| compound | space group | functional | result |
|---|---|---|---|
| Hf5MoN6 | C2/m | r2SCAN meta-GGA | DOS at the Fermi level (SOC included) 0.37 per eV per atom |
| AsBi2Pd8 | C2/m | r2SCAN meta-GGA | DOS at the Fermi level (SOC included) 0.48 per eV per atom |
| Nb2SnV | P42/mmc | r2SCAN meta-GGA | DOS at the Fermi level (SOC included) 1.31 per eV per atom |
| Al3MgPt4Sr2 | P-4m2 | r2SCAN meta-GGA | DOS at the Fermi level (SOC included) 0.43 per eV per atom |
| CoPt3 | Cmmm | r2SCAN meta-GGA | DOS at the Fermi level (SOC included) 0.68 per eV per atom; atomisation energy per atom including spin-orbit effects 5.11 eV atom⁻¹ |
| NPtTi3 | Imma | r2SCAN meta-GGA | DOS at the Fermi level (SOC included) 0.56 per eV per atom; atomisation energy per atom including spin-orbit effects 6.14 eV atom⁻¹ |
| CaNi5Sn3 | Cmcm | r2SCAN meta-GGA | DOS at the Fermi level (SOC included) 0.58 per eV per atom |
| Ir5Sc3Si2 | P4/mbm | r2SCAN meta-GGA | DOS at the Fermi level (SOC included) 0.26 per eV per atom; atomisation energy per atom including spin-orbit effects 6.35 eV atom⁻¹ |
| Bi6Pd5 | Immm | r2SCAN meta-GGA | DOS at the Fermi level (SOC included) 0.43 per eV per atom |
| IrNiPtRh | P4mm | r2SCAN meta-GGA | DOS at the Fermi level (SOC included) 0.98 per eV per atom; atomisation energy per atom including spin-orbit effects 5.39 eV atom⁻¹ |
| Ac3Al4Sn2 | C2/m | r2SCAN meta-GGA | DOS at the Fermi level (SOC included) 0.33 per eV per atom |
| Mo3S3I | R-3 | r2SCAN meta-GGA | DOS at the Fermi level (SOC included) 0.61 per eV per atom |
| NbW14Zr | Cmmm | r2SCAN meta-GGA | DOS at the Fermi level (SOC included) 0.35 per eV per atom; atomisation energy per atom including spin-orbit effects 7.38 eV atom⁻¹ |
| AlCoIrO6 | P-31c | r²SCAN+U | DOS at the Fermi level (SOC included) 0.19 per eV per atom |
| Au12Cu6Mn | R-3 | r2SCAN meta-GGA | DOS at the Fermi level (SOC included) 0.27 per eV per atom |
| Rb2CrI4 | I4/mmm | r²SCAN+U+rVV10 | DOS at the Fermi level (SOC included) 0.11 per eV per atom |
| CaGe3Pt2 | C2/m | r2SCAN meta-GGA | DOS at the Fermi level (SOC included) 0.32 per eV per atom |
| FeNi5Ir6 | Immm | r2SCAN meta-GGA | DOS at the Fermi level (SOC included) 0.89 per eV per atom; atomisation energy per atom including spin-orbit effects 5.49 eV atom⁻¹ |
| Ag6InSb | P4/mmm | r2SCAN meta-GGA | DOS at the Fermi level (SOC included) 0.26 per eV per atom |
| CGaTeY4 | Cmcm | r2SCAN meta-GGA | DOS at the Fermi level (SOC included) 0.56 per eV per atom |
| Ca2Pt2Sn3 | C2/m | r2SCAN meta-GGA | DOS at the Fermi level (SOC included) 0.41 per eV per atom |
| BrI7Sc3 | P3m1 | r²SCAN+rVV10 | DOS at the Fermi level (SOC included) 0.38 per eV per atom |
| Hf3PdPt12 | P4/mmm | r2SCAN meta-GGA | DOS at the Fermi level (SOC included) 0.63 per eV per atom |
| HfMn2Pd9 | P4/mmm | r2SCAN meta-GGA | DOS at the Fermi level (SOC included) 0.58 per eV per atom |